Simulation summary

La3Pd4Cu4 (Immm) was studied in r²SCAN+D3(BJ)-ATM+SOC (remark: doubtful: it includes the strain energy of another functional's geometry), where its heat of formation equals -0.5 eV/atom. the Hf-Sn compound Hf₃Sn (No. 223) was studied in DFT-r2SCAN, where its heat of formation equals -0.2 eV/atom. Within DFT-PBEsol, Ni₄Zr₄Si₃Ge (No. 6) is found to have a heat of formation of -1.0 eV/atom. the Fe-Co-Ni compound Fe₂Co₇Ni₃ (No. 8) was studied in DFT-HSE06 (remark: doubtful: it includes the strain energy of another functional's geometry), where its heat of formation equals 0.0 eV/atom. Within DFT-PBEsol, Ga₃In₄P₅Sb₂ (No. 160) is found to have a heat of formation of 0.0 eV/atom. Within PET-OMat-S (machine-learned potential), the uranium palladium antimonide UPdSb₂ (No. 129) is found to have a heat of formation of -0.4 eV/atom. C₆H₁₂N₂O₄ (No. 2) was studied in PBEsol+D3(BJ), where its heat of formation equals -0.6 eV/atom. FeCaSrBaO₆ (No. 131) was studied in SOGGA (remark: doubtful: it includes the strain energy of another functional's geometry), where its heat of formation equals -2.2 eV/atom. Within vdW-DF3-opt2, the lead zinc selenide PbZnSe₂ (No. 59) is found to have a heat of formation of -0.5 eV/atom. Ni2Nb2Si3Ge (P4mm) was studied in DFT-HSE06, where its heat of formation equals -0.2 eV/atom. Within PET-OMat-S (machine-learned potential), Ni3Au2AgBi2 (Amm2) is found to have a heat of formation of 0.2 eV/atom. Within DFT-r2SCAN, RbBrF2 (R-3m) is found to have a heat of formation of -1.9 eV/atom.